Computed values

## the reaction Si2H6* → SiH3SiH2* + H* on Si-terminated PtSi(011) (axes b < a < c) precovered with 17.7 Pt per nm², 1.58 nm² cell
harmonic transition-state theory on rev-vdW-DF2 results
remark: this method missed its lab check on clean surfaces' barriers; a pose with a barely broken bond is lower; an adsorbed state may be short-lived; no saddle, as the path falls straight to the products; may be too fast, as any rise to the separated fragments isn't counted; a reactant or product has no intact minimum
log10 of the reverse rate coefficient in s⁻¹ per surface site at 300 °C, for unit coverages of the reacting species: 0.1

## I-transfer step from adsorbed SiICH₃ to the Mo(110) surface, SiICH₃* → SiCH₃* + I*
harmonic transition-state theory on RPBE//rev-vdW-DF2 results
remark: no saddle, as the path falls straight to the products; a reactant or product has no intact minimum
log10 of the reverse rate coefficient in s⁻¹ per surface site at 300 °C, for unit coverages of the reacting species: -8.8

## reaction Rh(MeCp)* + H* → Rh* + MeCpH* on Rh(100), MeCpH: 1-methylcyclopentadiene
harmonic transition-state theory on optB88-vdW//rev-vdW-DF2 results
remark: the same calculation in rev-vdW-DF2 missed its lab check on barriers; the saddle is only one stage's, and another may be higher; the barrier may be far too high, as the path may not begin at the reactant's lowest pose; DFT didn't follow the whole path
log10 of the reverse rate coefficient in s⁻¹ per surface site at 300 °C, for unit coverages of the reacting species: 5.9

## elementary step SiH₃CH₃* → SiH₂CH₃* + H* on CoSi₂(111) (Si termination) with N,N'-diisopropylacetamidinate pre-adsorbed at 1.3 per nm², 1.49 nm² cell, iPr-amd: N,N'-diisopropylacetamidinate
harmonic transition-state theory on RPBE//rev-vdW-DF2 results
log10 of the reverse rate coefficient in s⁻¹ per surface site at 300 °C, for unit coverages of the reacting species: 0.6
log10(reaction probability per collision from the gas) at 300 °C, site blocking by the layer ignored: -19.6

## CH₂C(CH₂)NC* → CH₂CCH₂* + CN* on Ni/Si-terminated NiSi(111)
harmonic transition-state theory on r2SCAN+rVV10//rev-vdW-DF2 results
remark: the same calculation in rev-vdW-DF2 missed its lab check on barriers
log10 of the reverse rate coefficient in s⁻¹ per surface site at 300 °C, for unit coverages of the reacting species: 1.2

## SiH₂Cl₂* dissociation into SiHCl₂* and H* on Si-terminated Mo₃Si(110) with 8.9 preadsorbed Cl atoms per nm², in-plane cell area 1.35 nm²
harmonic transition-state theory on RPBE//rev-vdW-DF2 results
remark: the layer rearranges into a higher form than its reference, and a lower one may exist; the barrier may be too low, as DFT didn't follow the whole path
log10 of the reverse rate coefficient in s⁻¹ per surface site at 300 °C, for unit coverages of the reacting species: 5.2